DFT (PBEsol) run on ordered Si0.25Ge0.75 in #156, +3% biaxial strain in the (0001) plane, other dimensions held finished: E_strain = 21.49 meV per atom, mean in-plane stress (negative in compression) = 4.878 GPa
PBEsol0 run on KAuS in #63, -2.4% uniaxial strain along [001], other dimensions held finished: computed VBM–CBM gap = 3.3 eV
SevenNet-l3i5 (machine-learned potential) run on ordered Cd0.5Zn0.5O in #156, -1% uniaxial strain along [0001] finished: lowest zone-center optical phonon frequency (negative if imaginary) = 37.91 1/cm
GFN1-xTB (tight binding) run on ordered WS0.75Se1.25 in #8, -0.75% biaxial strain in the (100) plane (remark: doubtful) finished: conduction-band effective mass = 0.57 mₑ
DFT (PBE) run on tantala (Ta2O5) in #65 (remark: doubtful) finished: low-frequency dielectric constant = 248; vs measured: Ta2O5 (phase not stated): static permittivity = 26 (approximate)
DFT (r2SCAN) run on SnWO5 in #8, +1.5% biaxial strain in the (001) plane, other dimensions held finished: conduction-band effective mass = 1.69 mₑ
DFT (PBEsol) run on In3AlN4 in Pm, +1.5% biaxial strain in the (001) plane finished: conduction-band effective mass = 0.06 mₑ
DFT (PBEsol) run on Pb3Si5C4 in #156 finished: atomic volume = 17 Å³/atom